Simulation summary

The recoil ejection of Hf from the surface of amorphous HfO2 with 6.7 OH per nm², then with OH replaced by Cl at 1.7 per nm² (kick along the outward normal to the Hf atom, which has 6 Hf-O and 1 Hf-Cl bonds to the surface and lies 3.57 Å below the highest atom, 1.19 nm² cell at 0 K, one trajectory after a recoil of 12.68 eV, the departing fragment being the kicked atoms with any ligands that hung on them, less any that have broken away) was studied in r²SCAN molecular dynamics (remark: may be off, as the trajectory didn't conserve energy well; a learned potential made the glass), where its kinetic energy of the departing fragment along the normal (at 293.36 fs) equals 0.86 eV, its kinetic energy of the departing fragment along the normal (at 351.57 fs) equals 0.61 eV, its kinetic energy of the departing fragment along the normal (at 439.08 fs) equals 0.16 eV, its kinetic energy of the departing fragment along the normal (at 550.73 fs) equals 0.60 eV and its kinetic energy of the departing fragment along the normal (at 613.55 fs) equals 0.62 eV.

A Fe–N defect pair (Fe_Ga–N_i) in GaN (gallium mononitride) (charge 0, spin 2, about Cs symmetry, nucleus: Ga with 4 N at 1.92 to 1.93 Å, 3.34 Å from the atom with the most spin, mean of 2 alike) was studied in HSE06 hybrid DFT, where its quadrupole coupling eQVzz/h of ⁶⁹Ga equals 17.7 MHz, its field-gradient asymmetry η equals 0.46, its net spin on the atom (in its Voronoi cell) equals 0.005 electrons, its net s spin on the atom (in its PAW sphere) equals 0.002 electrons and its net p spin on the atom (in its PAW sphere) equals 0.004 electrons.

An O atom (bonded to 4 Zn; 3.13 Å from the defect) at an O vacancy (charge 0; the missing O was bonded to 2 In and 2 Zn; nearest metals In at 1.2 Å, Zn at 2.0 Å, In at 2.5 Å, Zn at 2.7 Å and Zn at 3.6 Å) in amorphous InZnO_x (In/Zn = 1/5) was studied in LAK on r²SCAN geometries (remark: such values missed their lab check; a learned potential made the glass), where its quadrupole coupling C_Q of ¹⁷O equals -1.82 MHz.

Within r²SCAN + one-dimensional multiphonon theory with HSE06 coupling, an In self-interstitial (In_i) in InP (indium monophosphide) (net spin 1 μB at charge +2 and 0 μB at charge +1) (remark: other routes probably dominate; such values missed their lab check badly, and real capture can be far faster) is found to have a direct multiphonon capture cross-section at 300 K (electron capture at charge +2) of 1.4e-15 cm² and a direct multiphonon capture cross-section at 300 K (hole capture at charge +1) of 1.3e-21 cm².

Within DD-PBE0 on HSE06 geometries, Mg on Si's site next to Mg on Si's site in 4H-SiC (P63mc) (4H polytype, charge -1, spin 3/2, on the hexagonal site of Si and the quasi-cubic site of Si, about C1 symmetry, nucleus: C with 3 Si at 1.82 to 1.84 Å and 1 Mg at 2.09 Å, 3.24 Å from the atom with the most spin) is found to have an isotropic ¹³C hyperfine coupling a of 8.07 MHz, an axial ¹³C hyperfine coupling b (A∥ = a + 2b) of 3.92 MHz and a net spin on the atom (in its Voronoi cell) of 0.132 electrons.

Within PBEsol on HSE06 geometries, a Ga–H defect pair (Ga_Ti–H_i) in rutile (titanium(IV) oxide) (charge -1, spin 1/2, about C1 symmetry, nucleus: O with 3 Ti at 1.87 to 2.04 Å, 2.04 Å from the atom with the most spin) (remark: the sign means little, as η is near 1) is found to have a quadrupole coupling eQVzz/h of ¹⁷O of 0.95 MHz.

Within r2SCAN meta-GGA, a free-standing 1.3 nm thick (0001) film of TaN (P-6m2) (9 atomic layers, both faces Ta-terminated, with 6.7 H atoms/nm² adsorbed in an ordered layer on the top face) is found to have a relaxed interlayer spacing (layers 1 and 2 from the top) of 1.453 Å, a relaxed interlayer spacing (layers 2 and 3 from the top) of 1.430 Å and a relaxed interlayer spacing (layers 3 and 4 from the top) of 1.443 Å.

V_Si with 2 H atoms added, near the interface of Si3N4 on Si(001) (1.2 Å into the Si from interface 1) was studied in r2SCAN meta-GGA (remark: one site in one model; this method missed its lab check), where its N-H bond length (charge state 0) equals 1.031 Å, its harmonic N-H stretch wavenumber (charge state 0) equals 3120 cm-1, its anharmonic N-H stretch wavenumber (charge state 0) equals 2849 cm-1, its harmonic N-D stretch wavenumber (charge state 0) equals 2280 cm-1 and its anharmonic N-D stretch wavenumber (charge state 0) equals 2137 cm-1.

Within r²SCAN+rVV10, the etch step (*Ge)GeCl3 → *GeCl + GeCl2(g) (GeCl2 leaving) on (111) surface of germanium with every outermost atom terminated by a single hydrogen atom (1.25 nm² cell) is found to have a zero-point correction to the activation barrier of -0.03 eV and a zero-point correction to the reaction energy (to the separated products) of -0.04 eV.

Within ωB97X-D3(BJ), the gas-phase insertion pathway from ScBr3 + GeH2 to Sc(GeH2Br)Br2 (remark: the bond is only partly broken in the product) is found to have a Sc-Br distance (broken bond, in the product) of 2.57 Å, a Sc-Br Mayer bond order (broken bond, in the product) of 0.67, a Sc-Ge distance (new bond in the product) of 2.65 Å, a Sc-Ge Mayer bond order (new bond in the product) of 0.74, a Ge-Br distance (new bond in the product) of 2.54 Å and a Ge-Br Mayer bond order (new bond in the product) of 0.56.

Mg at the Σ11 (332)[1-10] symmetric tilt grain boundary in fcc Cu (substituting for Cu, 3.34 solute atoms per nm²) was studied in r2SCAN meta-GGA, where its shortest Mg-Mg distance equals 2.53 Å, its shortest Mg-Cu distance equals 2.64 Å, its Bader charge of the Mg solute equals 1.51 e and its expansion normal to the boundary, relative to the clean one equals 0.11 Å.

Within HSE06-D3(BJ)//r²SCAN+rVV10, the etch reaction ZnF2(s) + DME(g) → ZnF2(DME)(g) (DME = 1,2-dimethoxyethane) of solid ZnF2 (P42/mnm) (remark: only r2SCAN+rVV10 has a lab check's verdict) is found to have an overall reaction energy per atom removed of 1.55 eV.

Within r²SCAN+rVV10 on rev-vdW-DF2 geometries, an ordered monolayer of the thiol C12H10S (R-SH → RS* + ½ H2, R = biphenyl-4-yl) on clean RuAl(110) surface (remark: not checked against measurements; r2SCAN+rVV10's magnetism here may be an artefact; a small difference, which magnifies errors; at one density or more, a ring has leant over, and binds through its carbons) is found to have a reaction energy per added molecule (on going from 3.19 to 3.99 per nm², negative if favourable) of -2.4 eV.

Si on Ga's site next to interstitial O in β-Ga2O3 (C2/m) (charge -1, at a 4-fold site of Ga, C1 symmetry, atom: the defect's O, with 1 Si, 2 Ga and 3 O as neighbours) was studied in r2SCAN meta-GGA (remark: the structure may be metastable in r2SCAN), where its single-atom (Einstein) wavenumber (stiffest axis, with all other atoms held) equals 730 cm-1, its single-atom (Einstein) wavenumber (middle axis, with all other atoms held) equals 583 cm-1 and its single-atom (Einstein) wavenumber (softest axis, with all other atoms held) equals 511 cm-1.

Within B3LYP-D4/C-PCM with 12 explicit outer waters, aqueous-phase [Ce(C5H7O2)2(H2O)4]+ (square antiprismatic, doublet, ligand bound by 4 carbonyl O; ligand, in any protonation state: acetylacetonate) is found to have a mean bond length from Ce to the ligand's carbonyl O of 2.482 Å, a mean bond length from Ce to water of 2.592 Å, a number of hydrogen bonds donated to the outer waters of 8 and a number of hydrogen bonds accepted from the outer waters of 6.

The etch step (*N)2(*NH)Si(OH) + H2O(g) → (*N)(*NH)Si(OH)2 + *NH (H2O breaking the Si-N back bond (to *N), with a neighbouring group of the surface as the proton's relay) on a-Si3N4 surface at coverages of 4.3 nm⁻² for NH2 and 4.3 nm⁻² for NH (at the Si that starts bonded to O at 1.64, N at 1.71, N at 1.79 and N at 1.86 Å, whose 1.86 Å bond breaks, 1.16 nm² cell) was studied in r²SCAN+rVV10 (remark: one patch of a glass that a learned potential made; one site of one small amorphous model; the surface is metastable, as it has a lower form), where its calculated gap of the thin slab with its surface states (before the step) equals 3.82 eV.